Simulation summary

## Y2AgP2O (C2/m)
DFT (r2SCAN) results
average distance from the Y site to its first coordination shell: 2.269 Å